With r2SCAN+rVV10, we obtain for polar o-HfO2 with 50% of the cations replaced by Zr (stress-free, one quasi-random Hf16Zr16O64 cell, uniform polarization reversal with oxygen crossing the cation planes, through Pbcm) a transition-state cell volume normalised by the number of cation sites of 32.65 Å³ and a calculated bandgap (at the transition state) of 4.7 eV.

With r2SCAN+rVV10, we obtain for t-phase ZrO2 (P42/nmc) with 12.5 cation % Ge filled layer by layer into adjacent cation planes stacked along [100] of the polar phase (stress-free, Zr28Ge4O64 cell) a unit-cell volume per cation site of 33.32 Å³.